Compound & Symmetry & Method & B$_0$ [GPa] \\
\hline
Li$_2$MgCdAs$_2$ & P$\bar{4}$m2, No. 115 & r2SCAN & 52 \\